When Sc2Pt4AlSi3 (space group P-4m2) is calculated with PBEsol, the density of states within about 0.4 eV of the Fermi energy is 0.517 states/eV per atom. We ran r²SCAN+rVV10 on a neutral vacant Ni site in TaNiSi (space group P-62m) (27-atom simulation cell) and found that its density of states within about 0.4 eV of the Fermi energy is 0.571 states/eV per atom. We ran r²SCAN on a neutral Nb vacancy in Sr2NbO4 (space group I4/mmm) (35-atom cell) and found that its density of states within about 0.4 eV of the Fermi energy is 0.000 states/eV per atom. We ran LDA on ZrRu (space group Cmcm) and found that its density of states within about 0.4 eV of the Fermi energy is 0.612 states/eV per atom. We ran N12 on MnCoAl (space group P4/nmm) and found that its density of states within about 0.4 eV of the Fermi energy is 0.964 states/eV per atom, its spin polarization around the Fermi energy is -30.42 % and its maximum site-projected spin moment is 1.271 μ_B. We ran r²SCAN on In at the Al position (site 2 of 2) in D022 NbAl3 (dopant: In, 6.67%) and found that its density of states within about 0.4 eV of the Fermi energy is 0.167 states/eV per atom. We ran r²SCAN on Co2Pt3 (space group I4/mmm) and found that its density of states within about 0.4 eV of the Fermi energy is 0.787 states/eV per atom, its spin polarization around the Fermi energy is -57.63 % and its maximum site-projected spin moment is 2.176 μ_B. We ran r²SCAN on a neutral W-on-vanadium antisite defect in V2WB6 (space group P6/mmm) (27-atom simulation cell) and found that its density of states within about 0.4 eV of the Fermi energy is 0.427 states/eV per atom. We ran HSE06 on a neutral Si-on-Ta antisite in ZrTiTa2Si8 (space group Amm2) (36-atom cell) and found that its density of states within about 0.4 eV of the Fermi energy is 0.300 states/eV per atom. When Ge substituting for Sn (6-fold site) in PdNiAu2Sn4 (space group P2/m) (1 in 16) is calculated with r²SCAN, the density of states within about 0.4 eV of the Fermi energy is 0.386 states/eV per atom. We ran optPBE-vdW on a neutral O interstitial in NiO2F (space group C2221) (32-atom cell) and found that its density of states within about 0.4 eV of the Fermi energy is 0.365 states/eV per atom, its spin polarization around the Fermi energy is -2.46 %, its net spin magnetization integrated over the cell is 6.802 μ_B and its maximum site-projected spin moment is 1.012 μ_B. We ran mBEEF on Hf3SnN2 (space group P63/mmc) and found that its density of states within about 0.4 eV of the Fermi energy is 0.274 states/eV per atom. We ran optB88-vdW on La3NTeSe (space group P21/m) and found that its density of states within about 0.4 eV of the Fermi energy is 0.443 states/eV per atom. We ran HSE06 on a neutral Nb-on-Hg antisite defect in Hg2NbF6 (space group P-31m) (27-atom simulation cell) and found that its density of states within about 0.4 eV of the Fermi energy is 0.169 states/eV per atom. We ran r²SCAN on As at the Nb position in A15 Nb3Ge (1-in-24 replacement) and found that its density of states within about 0.4 eV of the Fermi energy is 0.799 states/eV per atom. When Ir3InAl2 (space group P4/mmm) is calculated with LDA (remark: doubtful), the density of states within about 0.4 eV of the Fermi energy is 0.254 states/eV per atom. When Cu at the Pd position in TiPd (space group P4/mmm) (1-in-16 replacement) is calculated with r²SCAN, the density of states within about 0.4 eV of the Fermi energy is 1.124 states/eV per atom. When Ca at the Sb position (3-fold site) in Sb2AsS2 (space group C2/m) (1-in-12 replacement) is calculated with rev-vdW-DF2, the density of states within about 0.4 eV of the Fermi energy is 0.196 states/eV per atom. When Mg6Ag5Sn (space group C2/m) is calculated with MS-B86bl, the density of states within about 0.4 eV of the Fermi energy is 0.281 states/eV per atom. We ran HSE06 on a neutral Ti-on-Au antisite defect in Ti3AuH3 (space group Pm-3n) (28-atom simulation cell) and found that its density of states within about 0.4 eV of the Fermi energy is 0.286 states/eV per atom. When a neutral Ni interstitial in Ni (27-atom simulation cell) is calculated with r²SCAN, the density of states within about 0.4 eV of the Fermi energy is 1.185 states/eV per atom, the spin polarization around the Fermi energy is -73.90 %, the net spin magnetization integrated over the cell is 19.82 μ_B and the maximum site-projected spin moment is 0.736 μ_B. We ran HSE06 on a neutral Sc-on-Rh antisite defect in Sc5Rh2Au (space group Fmmm) (32-atom simulation cell) and found that its density of states within about 0.4 eV of the Fermi energy is 0.744 states/eV per atom. When a neutral vacant F site in Ba2Fe2OSe2F2 (space group I4/mmm) (36-atom simulation cell) is calculated with optPBE-vdW, the density of states within about 0.4 eV of the Fermi energy is 0.362 states/eV per atom, the spin polarization around the Fermi energy is -56.18 %, the net spin magnetization integrated over the cell is 30.98 μ_B and the maximum site-projected spin moment is 3.366 μ_B. We ran PBEsol on Co2Ni2Si3Ge5 (space group Cm) and found that its density of states within about 0.4 eV of the Fermi energy is 0.292 states/eV per atom. We ran MS0 on HfTiRu (space group Cmcm) and found that its density of states within about 0.4 eV of the Fermi energy is 0.943 states/eV per atom. We ran PBEsol on Hf at the Zr position in Zr4PtGa (space group I422) (1-in-16 replacement) and found that its density of states within about 0.4 eV of the Fermi energy is 1.057 states/eV per atom. We ran AM05 on a neutral Y-on-Mg antisite defect (next to 10 Mg, 1 Mn and 1 Y) in Mg14YMn (space group P-6m2) (32-atom simulation cell) and found that its density of states within about 0.4 eV of the Fermi energy is 0.604 states/eV per atom, its spin polarization around the Fermi energy is -14.46 %, its net spin magnetization integrated over the cell is 7.819 μ_B and its maximum site-projected spin moment is 3.755 μ_B. When Te at the As position in Co3AsO8 (space group R-3m) (1-in-4 replacement) is calculated with r²SCAN+rVV10, the density of states within about 0.4 eV of the Fermi energy is 0.460 states/eV per atom, the spin polarization around the Fermi energy is -69.04 %, the net spin magnetization integrated over the cell is 6.999 μ_B and the maximum site-projected spin moment is 0.499 μ_B. We ran PBEsol on Rh3CrAs4 (space group Pm) and found that its density of states within about 0.4 eV of the Fermi energy is 0.480 states/eV per atom, its spin polarization around the Fermi energy is -21.15 % and its maximum site-projected spin moment is 1.431 μ_B. We ran MS-B86bl on Pt at the Pd position in PdAl2 (space group Fm-3m) (dopant: Pt, 25%) (remark: doubtful) and found that its density of states within about 0.4 eV of the Fermi energy is 0.331 states/eV per atom. When Pd8CdAu7Bi2 (space group Cm) is calculated with HISS, the density of states within about 0.4 eV of the Fermi energy is 0.276 states/eV per atom. We ran r²SCAN on Au at the Ru position in Nb6MoRu (space group I4/mmm) (1-in-4 replacement) and found that its density of states within about 0.4 eV of the Fermi energy is 0.709 states/eV per atom.